First-principles data

Q: What does Boltzmann equation in r²SCAN+U give for Sr3Fe2O5 (Immm)?
A: The coherence fraction κ_C/κ_L at 600 K (r2SCAN+U, BTE) is 20.78 % and the r2SCAN+U BTE mode-averaged phonon linewidth normalized by frequency at 600 K is 6.81 %.